Bi₃Te₄, 2D sheet by optB88-vdW (remark: doubtful) => density of electronic states g(E) within roughly 0.4 eV on either side of the Fermi level 0.435 states/eV per atom
orthorhombic ScAuGa (space group Pnma, no. 62) by DFT (r2SCAN) => density of electronic states g(E) within roughly 0.4 eV on either side of the Fermi level 0.449 states/eV per atom
tetragonal Hf₁₂In₃Ga (space group P4/mmm, no. 123) by r2SCAN+SOC => density of electronic states g(E) within roughly 0.4 eV on either side of the Fermi level 0.803 states/eV per atom
cubic NbMo₃ (space group Fm3̄m, no. 225), (110) facet, 4.5 Å film by r2SCAN+D3(BJ)-ATM => density of electronic states g(E) within roughly 0.2 eV on either side of the Fermi level 0.988 states/eV per atom
tetragonal Ca₄Ga₂N (space group I4₁/amd, no. 141) by DFT (PBEsol) => wavenumber of the lowest-lying optical phonon at the Brillouin zone centre (negative if imaginary) 56.78 cm⁻¹
orthorhombic Mg₄La₂PtAg (space group Amm2, no. 38), (010) facet, 8.8 Å film by DFT (r2SCAN) => density of electronic states g(E) within roughly 0.2 eV on either side of the Fermi level 0.677 states/eV per atom
monoclinic ZrVSe₄ (space group P2₁, no. 4) by HSEsol => calculated band gap 0.0 eV
hexagonal NbCo (space group P6₃/mmc, no. 194) by DFT (r2SCAN) => density of electronic states g(E) within roughly 0.4 eV on either side of the Fermi level 1.133 states/eV per atom